Task: estimate the rev-vdW-DF2 result for I2Mn (C2/m, no. 12) (+2.4% [010] uniaxial strain) (remark: doubtful).
Answer: hole mass (harmonic mean over directions) 0.694 m_e

Q: What does r2SCAN+D4 give for Li2Na2Se3Te (P3m1, no. 156)?
A: The hole mass (harmonic mean over directions) is 0.985 m_e.

Task: estimate the GLLB-SC result for O10Ta3V (Pm, no. 6) (+1.6% (001) biaxial strain) (remark: doubtful).
Answer: hole mass (harmonic mean over directions) 3.326 m_e

Task: estimate the DFT-PBE result for Li2BiNbO6 (R3).
Answer: hole mass (harmonic mean over directions) 2.129 m_e

Q: What does TASK give for rocksalt SSr (P = 3 GPa)?
A: The hole mass (harmonic mean over directions) is 0.624 m_e.

Task: estimate the TASK result for Sc3C2Br (P-3m1) (on the lattice of Sc3C2Cl) (remark: doubtful).
Answer: hole mass (harmonic mean over directions) 0.722 m_e

Q: What does DFT-r2SCAN give for CsCl-type BrCs (P = 3 GPa)?
A: The hole mass (harmonic mean over directions) is 0.986 m_e and the melting point is 1742 K.
Experimentally, BrCs (simple cubic, Pm-3m) at ambient pressure has a melting point of 636 °C.

Q: What does DFT (LDA) give for Hf3O8Zr (Pmm2, no. 25) (remark: doubtful)?
A: The hole mass (harmonic mean over directions) is 1.193 m_e.

Q: What does GLLB-SC give for wurtzite AlN?
A: The hole mass (harmonic mean over directions) is 0.759 m_e.

Task: estimate the DFT-PBE result for wurtzite CdTe (P63mc).
Answer: hole mass (harmonic mean over directions) 0.167 m_e
In the lab, CdTe (F-43m) shows a hole mass of 0.72 m_e.

Task: estimate the GLLB-SC result for Ge3O8Si (Immm, no. 71).
Answer: hole mass (harmonic mean over directions) 1.428 m_e

Q: What does DFT-r2SCAN give for CdHgS5Zn3 (R3m, no. 160)?
A: The hole mass (harmonic mean over directions) is 0.436 m_e.